WTeO₆ in P2₁/c, monoclinic was studied in r²SCAN+rVV10, where its heat of formation equals -1.7 eV/atom.

The (100) surface of Cu2ZnSiTe2Se2 in C2 was studied in r²SCAN+rVV10 (remark: may be polar), where its surface formation energy equals 0.8 J/m^2.